Simulation summary

When Al-site Zr in wurtzite AlN (charge +1, atom: N with 3 Al at 1.89 to 1.91 Å and 1 Zr at 2.04 Å, 2.0 Å from the defect) is calculated with DFT-r2SCAN, the Bader charge of N (ground state) is -2.18 e and the change in the Bader charge of N (from the perfect crystal) is 0.22 e.

We ran DFT-r2SCAN on B-site Zn in c-BN (charge -1, atom: N with 3 B at 1.50 Å and 1 Zn at 1.82 Å, 1.8 Å from the defect) and found that its Bader charge of N (ground state) is -2.16 e and its change in the Bader charge of N (from the perfect crystal) is 0.07 e.

When an N atom (in C11H24HfN3; bonded to 2 C and Hf; one of 2 alike) of reacted HfCp(NMe2)3 (split into C9H17HfN2 (on O) and C2H7N (with H from the slab, with no bond to the surface)) on a-HfO2 (6.7 OH/nm²) (adsorbed at an areal density of 0.84/nm²) is calculated with r²SCAN on r²SCAN+rVV10 geometries (remark: one small patch, and a learned potential made the glass; other products may be lower), the Bader charge of N (ground state) is -1.27 e, the Bader charge of N (with the core hole, counting its charge) is -1.19 e, the adsorbate's gain of Bader electrons with the core hole (which overstates the charge transfer) is 0.11 and the range of the initial-state N 1s shifts over the like atoms (highest less lowest) is 0.08 eV.

When a surface N atom (bonded to 2 H and Si, and to Hf of the adsorbate; donating an H bond to N; level with the adsorbate-free surface's top heavy atom; one of 3 alike) beside the adsorbed product of the step N-H* + HfI4 → N-HfI3* + HI on (0001) surface of β-Si3N4 with NH2 and NH coverages of 6.0 and 6.0 nm⁻² (adsorbed at an areal density of 0.67/nm²) is calculated with r²SCAN on r²SCAN+rVV10 geometries (remark: the product may have lower forms), the Bader charge of N (ground state) is -1.67 e, the Bader charge of N (with the core hole, counting its charge) is -1.49 e and the range of the initial-state N 1s shifts over the like atoms (highest less lowest) is 0.21 eV.

We ran r²SCAN on r²SCAN+rVV10 geometries on an N atom (in C2H6N; bonded to 2 C, and to C of the surface) of reacted Sn(NMe2)4 (split into C7H21N3Sn (with CH3 from the slab, with no bond to the surface) and C2H6N (on Si)) on SiO2(101) (α-cristobalite, 4.9 Si–CH3 nm⁻²) (adsorbed at an areal density of 0.61/nm²) (remark: other products may be lower) and found that its Bader charge of N (ground state) is -1.15 e, its Bader charge of N (with the core hole, counting its charge) is -1.16 e and its adsorbate's gain of Bader electrons with the core hole (which overstates the charge transfer) is 0.34.

When an N atom (bonded to 5 Ti at 2.03 to 2.27 Å; 3.1 Å from the defect's centre; in the electrode's outer plane) at interstitial O (1.8 Å into the monoclinic ZrO2(010) from the electrode's outer plane) in a stack of monoclinic ZrO2(010) between TiN(001) electrodes with 5.5 more O per nm² is calculated with DFT-r2SCAN (remark: one small model of the interface; includes a wider rearrangement of the stack), the Bader charge of N (ground state) is -1.66 e.

When a surface N atom (bonded to 5 Ti, and to Si of the adsorbate; level with the adsorbate-free surface's top heavy atom) beside intact adsorbed SiF4 on bare (100) face of TiN (adsorbed at an areal density of 0.86/nm²) is calculated with r²SCAN on r²SCAN+rVV10 geometries, the Bader charge of N (ground state) is -2.05 e and the Bader charge of N (with the core hole, counting its charge) is -1.63 e.

We ran r²SCAN on r²SCAN+rVV10 geometries on an N atom (in C6H18HfN3; bonded to 2 C and Hf) of the adsorbed product of the step Hf(NMe2)4 → Hf(NMe2)3* + NMe2* on bare (110)-oriented tungsten surface (adsorbed at an areal density of 0.88/nm²) (remark: the product may have lower forms) and found that its Bader charge of N (ground state) is -1.30 e.